Calculated properties

formula & symmetry & system & functional & remark & d$_{NN}$(Li–F) at q = -1 [Å] & displacement of Li from the lattice site in charge state -1 [Å] & d$_{NN}$(Li–F) at q = -2 [Å] & displacement of Li from the lattice site in charge state -2 [Å] \\
\hline
alpha-aluminium trifluoride & R$\bar{3}$c & lithium on the aluminum site & DD-RSH-CAM & this charge state isn't settled & 1.71 & 0.29 & 1.90 & 0.01 \\